First-principles data

HSE06 hybrid DFT gives Ta2NiPtSi2 [P-4m2] (remark: doubtful: it includes the strain energy of another functional's geometry) an E_mix (ref. TaPtSi and TaNiSi, both F-43m) of -20.62 meV atom⁻¹.